Calculated properties

| Formula | Space group | Case | Method | Result |
|---|---|---|---|---|
| K2ZnSe2 | #72 | in the K2ZnTe2 lattice | HSE06 | mean distance to the closest neighbouring atom 2.929 Å; average Se-site bond length (2 nearest neighbors) 2.564 Å |
| MgCN2 | #166 | shear strain of +1.5% between the [11-20] and [1-100] directions | r2SCAN | mean distance to the closest neighbouring atom 1.464 Å; minimum first-shell coordination distance d_min of C 1.223 Å; maximum first-shell C–neighbour separation r_max 1.223 Å |
| PbZnSn2Se4 | #47 | in the PbCdSn2Se4 lattice | r2SCAN | mean distance to the closest neighbouring atom 2.889 Å; average Zn-site bond length (6 nearest neighbors) 2.853 Å |
| RhY | #221 | in the RhIn lattice | PBEsol | mean distance to the closest neighbouring atom 2.763 Å; average Y-site bond length (8 nearest neighbors) 2.763 Å |